Calculated properties

Formula & Space group & System & Theory & Result \\
\hline
PdSn4 & Ccce & r2SCAN structure, axes c < a < b & HSE06 & ballistic conductance per unit area across the (111) plane 0.398 ×10¹⁵ S/m² \\
BaIrGe3 & I4mm & r2SCAN structure & r2SCAN + spin-orbit coupling & ballistic conductance per unit area across the (001) plane 0.414 ×10¹⁵ S/m²; ballistic conductance per unit area across the (100) plane 0.309 ×10¹⁵ S/m²; ballistic conductance per unit area across the (110) plane 0.300 ×10¹⁵ S/m²; ballistic conductance per unit area across the (101) plane 0.345 ×10¹⁵ S/m²; ballistic conductance per unit area across the (111) plane 0.321 ×10¹⁵ S/m² \\